HISS run on orthorhombic HfMoPt4 (Pmmm) finished: density of states N(E) averaged over approximately E_F ± 0.2 eV = 0.367 states/eV per atom
r²SCAN run on hexagonal RhB (rhodium monoboride) (P-6m2) finished: density of states N(E) averaged over approximately E_F ± 0.2 eV = 0.304 states/eV per atom, ⟨v_F⟩ = 3.331 10⁵ m/s, G_Hill = 65.87 GPa, E_VRH = 183.4 GPa, elastic stiffness c11 = 324.4 GPa, elastic stiffness c12 = 280.2 GPa
r2SCAN+rVV10 run on tetragonal BaFeP2Rh (I-4m2), +1% uniaxial strain along [001] finished: density of states N(E) averaged over approximately E_F ± 0.2 eV = 0.372 states/eV per atom, strain energy per atom = 0.660 meV/atom, σ (uniaxial, tension positive) = 1.095 GPa
r²SCAN run on rhombohedral P2YZr (R-3m) finished: density of states N(E) averaged over approximately E_F ± 0.2 eV = 0.377 states/eV per atom, ⟨v_F⟩ = 6.402 10⁵ m/s, direction-averaged ω_p = 5.024 eV, ħω_p,ab = 5.099 eV, intraband plasma energy for polarisation parallel to the c axis = 4.870 eV, bulk resistivity × MFP, directional mean = 14.24 10⁻¹⁶ Ω m²
r²SCAN run on tetragonal HgPd3 (I4/mmm) finished: density of states N(E) averaged over approximately E_F ± 0.2 eV = 0.700 states/eV per atom, ⟨v_F⟩ = 3.482 10⁵ m/s
r2SCAN-L run on HfPdAgSi2 (I-4m2) finished: density of states N(E) averaged over approximately E_F ± 0.2 eV = 0.302 states/eV per atom
r²SCAN run on orthorhombic GeLaNi4 (Cmmm) finished: density of states N(E) averaged over approximately E_F ± 0.2 eV = 0.633 states/eV per atom, direction-averaged ω_p = 3.934 eV, bulk resistivity × MFP, directional mean = 11.53 10⁻¹⁶ Ω m²
r²SCAN run on Mn3ZnC (Pm-3m), -2.4% biaxial strain in the (110) plane finished: density of states N(E) averaged over approximately E_F ± 0.2 eV = 0.387 states/eV per atom, spin polarization near the Fermi level = -13.64 %, largest local spin magnetic moment μ_spin = 3.159 Bohr magnetons, strain energy per atom = 13.50 meV/atom, average in-plane stress (tensile positive) = -7.494 GPa; vs experiment: unstrained Mn3ZnC (cubic, Pm-3m): ordered moment 1.6 μB (for Mn, ferromagnetic cubic phase, between 233 K and 380 K)